Compound & System & Theory & Remark & Ideal tensile strength (the highest normal stress) [GPa] \\
\hline
fcc Cu Σ5(210)[001] STGB (S on a host site at the boundary) & one S atom per 0.14 nm² of GB area, tension normal to the GB at 0 K, lateral lattice parameters fixed, 30-site bicrystal, minimum width 3.6 Å, GB spacing 12 Å & r²SCAN & not checked against measurements; less sure, as a step didn't converge; a rearranged structure's, as it gave way in part first, so it may depend much on the loading steps; usually a few % past an instability & 13.6 \\